Mg3CdTe4 (space group P-43m), Zr on Cd's site, an ordered alloy by r2SCAN+rVV10 → d_min(Zr–Te), q = 0 2.90 Å, displacement of Zr from the lattice site in charge state 0 0.00 Å